{"compound": "Ba2YFe3O8", "space_group": "#123", "method": "r2SCAN+U shifted to the HSE06 gap", "calculated onset above band gap [eV]": 0.89, "onset of direct absorption at 10 per μm [eV]": 4.08, "direct absorption at 589 nm [per μm]": 0.00, "efficiency of an ideal solar cell 0.5 μm thick by direct absorption [%]": 1.9}